{"formula": "Sn₂OF₂(010)", "sg": "No. 12", "case": "Sn termination above 2 F", "xc": "r2SCAN+rVV10", "surface formation energy [J/m²]": 0.3}
{"formula": "BaMg(CO3)2", "sg": "R-3", "case": "Mg on Ba's site, in the growth that favours it most", "xc": "r2SCAN with HSE06 band edges", "remark": "further charges may be stable", "formation energy with the Fermi level at midgap [eV]": 2.05}
{"formula": "BaSrMgSi₂O₇", "sg": "No. 4", "case": "point defect Hᵢ", "xc": "DFT-HSE06", "E(-1/+1) - E_VBM [eV]": 4.30, "E_CBM - E(-1/+1) [eV]": 2.00}
{"formula": "4H-SiC", "sg": "No. 186", "case": "Al_Si–P_Si pair", "xc": "DFT-HSE06", "pair binding energy for Fermi energy at the valence band edge (isolated defects minus complex) [eV]": 0.33, "pair binding energy for Fermi energy at mid-gap (isolated defects minus complex) [eV]": 0.50, "pair binding energy for Fermi energy at the conduction band edge (isolated defects minus complex) [eV]": 0.50, "pair binding energy for neutral defects (isolated defects minus complex) [eV]": 3.47}
{"formula": "BaPd₂Se₄(001)", "sg": "No. 11", "case": "BaSe termination above Se, from the bulk band edges", "xc": "r2SCAN+rVV10", "electron affinity (EA) [eV]": 2.9}
{"formula": "AgAl₅Se₈(100)", "sg": "No. 111", "case": "a half layer of AgAl₂ termination above 2 Se, from the bulk band edges", "xc": "r2SCAN+rVV10", "electron affinity (EA) [eV]": 4.2}
{"formula": "KCuAlF₆(101)", "sg": "No. 62", "case": "F termination above Cu and K, from the bulk band edges", "xc": "DFT-HSE06", "electron affinity (EA) [eV]": 3.5}
{"formula": "Ba₃Ta₆Si₄O₂₆(0001)", "sg": "No. 189", "case": "Ba₃O₃ termination above 6 O, from the bulk band edges", "xc": "DFT-r2SCAN", "electron affinity (EA) [eV]": 0.1}
{"formula": "Cu₂MgSiSe₂S₂", "sg": "No. 5", "xc": "DFT-r2SCAN", "energy above the convex hull [meV/atom]": 22, "cohesive energy of the solid [eV/atom]": 3.88, "density ρ [g cm⁻³]": 4.13}
{"formula": "RbNiCl₃(213̄0)", "sg": "No. 194", "case": "Cl termination above Cl, Rb and Cl", "xc": "r2SCAN+U", "surface formation energy [J/m²]": 0.2}
{"formula": "Y₄Mg₃Ru₂(001)", "sg": "No. 10", "case": "Mg termination above Y", "xc": "DFT-r2SCAN", "surface formation energy [J/m²]": 0.8}
{"formula": "GaSb", "case": "In migration by the interstitial mechanism, zinc-blende, charge +1", "xc": "DFT-HSE06", "energy barrier for migration in three dimensions [eV]": 1.49}